SevenNet-l3i5 (machine-learned potential) gives NiCr3As4 in P-3m1, #164 a modulus of rigidity (Hill average) of 43.73 GPa, an aggregate Young's modulus Y (VRH) of 115.6 GPa, an elastic modulus C11 of 161.4 GPa, an elastic modulus C12 of 96.42 GPa, an elastic modulus C13 of 81.04 GPa and an elastic modulus C33 of 141.5 GPa.